Simulation summary

Q: What does PBEsol give for hexagonal GaHf2N [P63/mmc]?
A: The formation energy is -1.22 eV/atom.